First-principles data

LaAu4Pb3 in P4/mmm
functional: LDA
remark: doubtful
density of states within about 0.2 eV of the Fermi energy: 0.384 states/eV per atom